Calculations on CsCl-type LuPd (space group Pm-3m) with DFT-r2SCAN yield a net magnetic moment μ of 0.00 μ_B/atom.
Calculations on Cs2BrCl5 (space group P2_1/m) with r²SCAN+rVV10 yield a net magnetic moment μ of 0.00 μ_B/atom.
With DFT-r2SCAN, we obtain for intermetallic TiPt8 (space group I4/mmm) a net magnetic moment μ of 0.00 μ_B/atom.
With DFT-r2SCAN, we obtain for intermetallic HfTiRu2 (space group P4/mmm) a net magnetic moment μ of 0.00 μ_B/atom.
Calculations on nickel beryllium germanide (Ni4Be3Ge) (space group Im-3m) with DFT-r2SCAN yield a net magnetic moment μ of 0.00 μ_B/atom.
With DFT-r2SCAN, we obtain for manganese vanadium nitride (MnVN2) (space group P4/mmm) a net magnetic moment μ of 0.00 μ_B/atom.
Calculations on lithium palladium fluoride (LiPdF2) (space group P6_3/mmc) with DFT-r2SCAN (remark: the magnetic order is undecided) yield a net magnetic moment μ of 0.00 μ_B/atom.
Calculations on holmium nickel boride (HoNiB4) (space group Pbam) with DFT-r2SCAN (remark: 4f moments left out) yield a net magnetic moment μ of 0.00 μ_B/atom.
Calculations on sodium magnesium rhodium hydride (NaMgRhH6) (space group F-43m) with DFT (LDA) yield a net magnetic moment μ of 0.00 μ_B/atom.
Calculations on CsBrF (space group P4/mmm) with DFT-r2SCAN yield a net magnetic moment μ of 0.00 μ_B/atom.
With DFT-r2SCAN, we obtain for intermetallic BaAu4Cd2 (space group I4/mmm) a net magnetic moment μ of 0.00 μ_B/atom.
Calculations on MgTa2O3N2 (space group Cmcm) with DFT-r2SCAN yield a net magnetic moment μ of 0.00 μ_B/atom.